Simulation summary

Task: estimate the DFT-r2SCAN result for monoclinic sodium iron oxide (Na2Fe3O6) (space group C2/m, no. 12).
Answer: magnetization M 0.00 Bohr magnetons per atom

Q: What does r²SCAN+rVV10, harmonic give for Ga2GeO5 (space group Pnnm)?
A: The lowest optical phonon frequency ω_opt(Γ) in r2SCAN (< 0 if imaginary) is -31 cm^-1, the r2SCAN wavenumber of the highest optical mode at Γ excluding the non-analytical term is 952 cm^-1, the minimum r2SCAN phonon frequency at cell-doubling zone-boundary points (negative if imaginary) is 38 cm^-1, the frequency of the leading phonon instability in r²SCAN (negative, 0 if no mode is unstable) is -31 cm^-1 and the upper limit of the r2SCAN phonon spectrum is 952 cm^-1.

Q: What does r²SCAN+rVV10 give for monoclinic thallium tin fluoride (TlSnF3) (space group Cc, no. 9)?
A: The formation enthalpy is -2.24 eV/atom.

Q: What does DFT-r2SCAN give for orthorhombic gadolinium orthoferrite (space group Pnma, no. 62)?
A: The highest magnetic moment on any atom is 6.85 μ_B, the volume magnetization μ_0M is 0.00 T and the energy of the lowest non-ferromagnetic order relative to the ferromagnetic state is -150 meV per magnetic atom.
In experiments on it, the saturation magnetisation is 0.0094 T (orthoferrite, weak net moment).